DFT results

tetragonal Ge5 Hf1 N8 (I-4) by DFT (PBE) -> formation enthalpy -0.1 eV/atom
Ti3WC4 (Pm-3m) by DFT (PBEsol) -> formation enthalpy -0.8 eV/atom